Calculated properties

According to transition-state theory on ωB97M-V//r²SCAN+rVV10, trichloro(cyclopentadienyl)hafnium adsorbed on a full inhibitor layer of acetic acid (bound by AcOH + OH* → C2H3O2* + H2O; 6.7 per nm²), less one molecule per cell, on amorphous HfO2 with 6.7 OH per nm² (1.19 nm² cell, gas at 10 Pa) (remark: not checked against measurements; one patch of a glass that a learned potential made; with estimated vibrations) has a log10 of the equilibrium fractional coverage of the molecular (non-dissociated) precursor state at 250 °C, ignoring its reactions of -1.8.